DFT results

Calculations on a Pb substitutional on As (Pb_As) in MnPd5As [P4/mmm] (1-in-4 replacement) with DFT-PBEsol yield a substitution energy of 1.79 eV.
With DFT-HSE06, we obtain for Se substituting for O in MgO2 [Pa-3] (1 in 32) (remark: doubtful: it includes the strain energy of another functional's geometry) a substitution energy of 3.25 eV.
With DFT (LDA), we obtain for a B substitutional on Si (B_Si) (site 1 of 2) in MoSi7C8 [I-4m2] (1-in-14 replacement) (remark: doubtful: it includes the strain energy of another functional's geometry) a substitution energy of 0.70 eV.
Calculations on a Sn substitutional on Ge (Sn_Ge) in PdNiGe [P4/nmm] (1-in-8 replacement) with DFT-PBEsol yield a substitution energy of 0.63 eV.
Calculations on a vanadium substitutional on Al (next to 9 Al and 3 Mn) in rhombohedral Mn5Al8 (1-in-16 replacement) with BEEF-vdW (remark: doubtful: it includes the strain energy of another functional's geometry) yield a substitution energy of -0.96 eV.
Calculations on a Cd substitutional on Au (Cd_Au) in BaMgAu2Ga [I-4m2] (1-in-10 replacement) with DFT-PBEsol yield a substitution energy of 0.92 eV.
With DFT-r2SCAN, we obtain for Ni substituting for Pt (10-fold site) in CaPt4Ga6 [P-6m2] (1 in 12) a substitution energy of 1.11 eV.
With r2SCAN+SOC, we obtain for an Ag substitutional on Mg (Ag_Mg) in MgCd2ZnTe4 [P1] (1-in-4 replacement) (remark: doubtful: it includes the strain energy of another functional's geometry) a substitution energy of 2.38 eV.
Calculations on a Sn substitutional on As (Sn_As) (site 3 of 6) in In2GaAs3 [Pm] (1-in-12 replacement) with DFT-r2SCAN yield a substitution energy of 1.68 eV.
With MACE-MPA-0 (machine-learned potential), we obtain for a Ni substitutional on Sn (Ni_Sn) in D019 Ti3Sn (1-in-6 replacement) a substitution energy of 1.28 eV.
With DFT-r2SCAN, we obtain for Co substituting for Ir (9-fold site) in Ir5Sn7 [I4mm] (1 in 15) a substitution energy of 0.91 eV.
Calculations on an Al substitutional on Hg (Al_Hg) (site 3 of 4) in ordered Mg0.2Hg0.8Te [Cm] (1-in-12 replacement) with r2SCAN+SOC (remark: doubtful: it includes the strain energy of another functional's geometry) yield a substitution energy of -0.16 eV.
Calculations on an Au substitutional on Cu (Au_Cu) in Pd6CuAs [C2/m] (1-in-4 replacement) with r2SCAN+SOC (remark: doubtful: it includes the strain energy of another functional's geometry) yield a substitution energy of 0.92 eV.
With BEEF-vdW, we obtain for Si substituting for Ge in SrCuPtGe2 [I-4m2] (1 in 10) a substitution energy of -0.18 eV.
With optB88-vdW, we obtain for a Li substitutional on Si (Li_Si) (site 2 of 2) in kyanite (Al2SiO5) (1-in-8 replacement) (remark: doubtful: it includes the strain energy of another functional's geometry) a substitution energy of 9.08 eV.
With DFT-r2SCAN, we obtain for a Sb substitutional on Bi (Sb_Bi) in trirutile MgBi2O6 (1-in-8 replacement) a substitution energy of -2.42 eV.
With MACE-MPA-0 (machine-learned potential), we obtain for an In substitutional on Sr (In_Sr) in BaSr2AlO4F [I4/mcm] (1-in-8 replacement) a substitution energy of 4.41 eV.
With DFT-r2SCAN, we obtain for Ga substituting for Cd in Cs2Cd2AsBi [P4mm] (1 in 8) a substitution energy of 0.41 eV.
With r2SCAN+rVV10+SOC, we obtain for a Ge substitutional on Ga (Ge_Ga) in InGaS3 [P61] (1-in-6 replacement) a substitution energy of 2.32 eV.
Calculations on a Hg substitutional on Al (Hg_Al) (site 2 of 2) in D022 vanadium trialuminide [I4/mmm] (1-in-27 replacement) with PET-MAD-S 1.6 (machine-learned potential) yield a substitution energy of 1.48 eV.
Calculations on Al substituting for Sn (site 3 of 3) in BaSn3S4 [Pm] (1 in 12) with DFT-HSE06 (remark: doubtful: it includes the strain energy of another functional's geometry) yield a substitution energy of 0.02 eV.
Calculations on a Ca substitutional on Ba (Ca_Ba) (site 2 of 2) in Ba3Fe2AlO9 [P-3m1] (1-in-9 replacement) with DFT-r2SCAN (remark: doubtful: the cells may differ in a second way, such as a distortion that only some of them made, so their differences needn't come from the stated change) yield a substitution energy of -0.31 eV.
With DFT-HSE06, we obtain for a Se substitutional on Cu (Se_Cu) in stannite-type Cu2HgGeS4 (1-in-8 replacement) (remark: doubtful: it includes the strain energy of another functional's geometry) a substitution energy of 3.11 eV.
Calculations on a Bi substitutional on As (Bi_As) (next to 3 Ga and 1 In) in ordered In0.5Ga0.5As [Pmm2] (1-in-12 replacement) with r2SCAN+SOC yield a substitution energy of 1.10 eV.